DFT results

Co15Mn2Y2 in R-3m; DFT (r2SCAN); formation energy -0.1 eV per atom
USbP in P4/nmm; DFT (r2SCAN); formation energy -0.8 eV per atom
NiSr2TeO6 in Fm-3m; r2SCAN+U; largest atomic magnetic moment 1.70 Bohr magnetons; μ_0M 0.00 T; energy of the lowest non-ferromagnetic order relative to the ferromagnetic state -31.8 meV per magnetic atom
AuCo5 in P4/nmm; DFT (r2SCAN); formation energy 0.1 eV per atom